DFT results

SiO2(101) (α-cristobalite, single SiOH: 4.9 nm⁻²), O atom (in C4H13HfN2O; bonded to H and Hf; accepting an H bond from O) of the adsorbed product of the step O-Hf(C5H5)(NMe2)2* + H2O → O-Hf(NMe2)2(OH)* + CpH (earlier: HfCp(NMe2)3 binds at O-H and loses NMe2 as HNMe2), areal coverage of 0.61 per square nanometer by r2SCAN on r2SCAN+rVV10 geometries (remark: the product may have lower forms) → Bader effective charge of oxygen in the ground state -1.30 e, Q_Bader of O (final state, incl. core-hole charge) -0.95 e, screening electrons gained by the adsorbate with the core hole (Bader count, which overstates charge transfer) 0.15